First-principles data

hydroxylated (101) face of α-cristobalite SiO$_2$ with 4.9 OH nm⁻² present as single silanols, band of the O-H stretch of OH bonded to Si (one mode per cell) at the reacting site after the step Ta-O-H* + HfCl4 → Ta-O-HfCl3* + HCl (earlier: TaCl5 binds at O-H and loses Cl as HCl, then H2O replaces the grafted group's Cl with OH, releasing HCl (four times)), lateral cell size 1.6 nm² by rev-vdW-DF2 (remark: such values missed their lab check in r2SCAN+rVV10; the product may have lower forms) => harmonic wavenumber 3660 cm-1